First-principles data

| formula | symmetry | case | method | remark | result |
|---|---|---|---|---|---|
| AlGa2SbAs2 | P3m1, trigonal | - | PET-OMat-S+D3(BJ) (machine-learned potential) | without LO-TO splitting | top zone-centre optical mode 366 cm^-1 |
| TeSbBr | P-6m2, hexagonal | - | rev-vdW-DF2 | - | electronic density of states near the Fermi level (within about 0.2 eV) 0.678 states/eV per atom |
| Sc4Te | P-421c | - | PET-OMat-S (machine-learned potential) | - | enthalpy of formation -0.37 eV/atom |
| SiGe5N8 | Pm | +1.5% shear strain between [010] and [001] | HSE06@PBE | - | calculated band gap Eg 4.03 eV |
| Y2ZnO4 | R3m | -1.5% biaxial strain in the (11-20) plane | PBE | - | electron effective mass 0.39 m₀ |
| indium gallium antimonide InGaSb2 | P3m1, trigonal | (0001) plane strained biaxially by -1% | PBEsol | without LO-TO splitting | top zone-centre optical mode 211 cm^-1 |
| Au2Cu | P-3m1 | +1.5% biaxial strain in the (0001) plane, other dimensions held | SevenNet-l3i5 (machine-learned potential) | - | elastic strain energy 6.015 meV per atom; ⟨σ∥⟩ (tension positive) 3.760 GPa |
| cubic BiK3 | - | [110] axis strained by +2%, remaining dimensions unchanged | SevenNet-l3i5+D3(BJ) (machine-learned potential) | without LO-TO splitting | top zone-centre optical mode 116 cm^-1 |